Computed values

A B substitutional on O (B_O) in tetragonal GeO₂ (atoms exchanged with reservoirs of the pure elements) was studied in rev-vdW-DF2 with HSE06 band edges (remark: not checked against measurements), where its formation energy with the Fermi level at midgap equals 2.74 eV and its stable charge state q at midgap E_F equals 3 e.